With PBEsol, we obtain for potassium metagallate [Pna2_1] (remark: doubtful) a mh* (harmonic average over directions) of 4.626 m₀.